Simulation summary

| formula | symmetry | case | theory | remark | result | experiment |
|---|---|---|---|---|---|---|
| (010) Ca$_2$CeO$_4$ surface | Pbam | - | r²SCAN | - | surface energy σ 0.92 J m⁻² | - |
| Zr3SnO8 | P-1 | - | HSE | - | calculated minimum direct energy gap 4.92 eV; calculated band gap with SOC 4.89 eV | - |
| MnPt5 | Cmmm | - | r2SCAN, by a search for non-collinear orders | - | M$_{tot}$ (noncollinear) 0.00 μB per formula unit | - |
| RuCuZn$_2$ | P4/mmm | - | r²SCAN | - | ρ$_{calc}$ 9.51 g/cm3; decomposition energy (negative if stable) -15 meV per atom; cohesive energy 3.42 eV per atom; DOS at E$_F$ 0.36 per eV per atom | - |
| Hf$_4$ZnGa$_{10}$Al | P4mm | - | r2SCAN+rVV10 | - | magnetization M 0.00 μB per atom | - |
| Ti2AlC MAX phase | P63/mmc | (10-11) surface | r²SCAN | - | surface energy σ 2.26 J m⁻² | - |
| VSiO$_3$ | C2/c | - | r²SCAN | - | ρ$_{calc}$ 4.05 g/cm3; decomposition energy (negative if stable) 35 meV per atom; cohesive energy 6.28 eV per atom | - |
| (211) Zr$_3$Zn$_2$O surface | P4$_1$32 | - | r²SCAN | - | surface energy σ 1.75 J m⁻² | - |
| orthorhombic CaNbO$_3$ | - | Co interstitial (Co$_\text{i}$) | GGA-PBEsol | - | Co–host binding energy for a single guest atom -2.29 eV; relaxation volume Ω$_{rel}$ of an interstitial cobalt atom 5.0 Å³; total magnetic moment of the cell with one extra Co atom relative to the pristine cell 0.00 μ_B | - |
| bcc iron | - | - | r²SCAN | - | magnetization M 2.65 μB per atom | saturation moment per atom 2.22 μB (ground state) |
| (0001) LaIr$_3$Ge$_2$ surface | P6/mmm | sites: 1 | RPA, on RPBE's structures | - | E$_{ads}$(H) from the RPA -0.66 eV | - |
| magnesium nitride | Ia-3 | - | r2SCAN+rVV10 | - | V/N 12.2 Å³/atom | - |
| Zr$_2$TiC$_3$ | P-3m1 | palladium dissolved at low concentration | r²SCAN | - | ΔH$_{sol}$(Pd) 1.14 eV; enthalpy of solution of Pd at saturation 1.92 eV; V(cell with one Pd solute) − V(pristine cell) 13.8 Å³ | - |
| LiZr$_3$In$_4$ | P4/mmm | - | r2SCAN+rVV10 | - | bulk modulus K 85 GPa | - |
| La6Rh3Pd | P21/m | - | r2SCAN+rVV10 | - | elastic shear modulus 12 GPa; Young's modulus of elasticity 34 GPa | - |
| Ba4Zr3O10 | I4/mmm | - | DD-r2SCANH with spin-orbit coupling | - | DD-r²SCANH E$_g$(min. direct) − E$_g$(fundamental) 0.16 eV | - |
| La2Ni2Cd | P4/mbm | - | r2SCAN+rVV10 | - | ρ$_{calc}$ 7.68 g/cm3; decomposition energy (negative if stable) 10 meV per atom; cohesive energy 4.24 eV per atom; DOS at E$_F$ 0.65 per eV per atom | - |
| FeCo$_2$Sn$_3$ | Cmmm | - | r²SCAN | - | ρ$_{calc}$ 8.39 g/cm3; decomposition energy (negative if stable) 131 meV per atom; cohesive energy 3.93 eV per atom; DOS at E$_F$ 0.39 per eV per atom | - |
| Zr3BS3 | P21/m | (001) surface | r²SCAN | - | vacuum work function 4.85 eV | - |
| Cu$_6$Si | R-3m | - | r²SCAN | - | V/N 11.6 Å³/atom | - |
| Li3SbS4 | Pmn21 | - | a calculation of effective masses (r2SCAN on HSE06+D3's structure, without spin-orbit coupling) | - | magnitude of the exchange splitting of the conduction band edge 0.00 eV; splitting between the lowest and next conduction bands at the conduction band minimum 0.36 eV; smallest energy separation to the next band among states near the valence band maximum 0.00 eV; effective hole mass m$_h$* along the direction of smallest mass 1.75 m0; maximum eigenvalue of the hole effective-mass tensor 3.58 m0; magnitude of the exchange splitting of the valence band edge 0.00 eV | - |
| (001) MgTi$_4$N$_5$ surface | I4/m | - | r²SCAN | on (001), next to N and Ti | activation barrier E$_a$ for dissociative adsorption of H$_2$(g) calculated with the r2SCAN functional 0.687 eV; H$_2$ dissociation barrier relative to the adsorbed molecule at the r2SCAN level 0.76 eV; energy of the H$_2$ dissociation transition state with the r2SCAN functional 0.69 eV; E$_{ads}$(dissociated H$_2$, adjacent fragments, r2SCAN) 0.50 eV | - |
| Bi4As2S3 | P-3m1 | - | HSE | - | calculated minimum direct energy gap 0.95 eV | - |
| Tl$_2$SrO$_2$ | R-3m | - | r2SCAN+rVV10 | - | magnetization M 0.00 μB per atom | - |